Calculated properties

Compound, Case, Theory, Remark, Maximum total electron-impact ionization cross section [Å²], Electron energy at the ionization cross section maximum [eV]
gaseous Zr(vinyl)(OMe)3, name: trimethoxo(vinyl)zirconium, binary-encounter-Bethe (BEB) theory on G0W0 levels//ωB97X-D3(BJ), not checked against measurements, 25.2, 78